crystal  case  functional  remark  result
hcp Ru (20-21)[1-210] symmetric tilt grain boundary containing Pd  0.72 nm² per solute atom  r2SCAN meta-GGA  not checked against measurements; the host has moments that may be an artifact  E$_{seg}$^FS (substitutional site in bulk Ru → as-cleaved surface site, negative = bound) -1.10 eV
Ti at the Ru(0001)/N-terminated WC-type TaN(0001) coincidence interface  1 solute per 1.01 nm², 16:13 surface unit cell match, twist angle 13.9°, TaN strain 2.2% and 2.2%  r2SCAN meta-GGA  not checked against measurements; an idealized interface, with no sites tried inside the TaN; the fracture surfaces are metastable  surface segregation energy, substitutional solute in bulk Ru to the Ru fracture surface, negative if bound -0.54 eV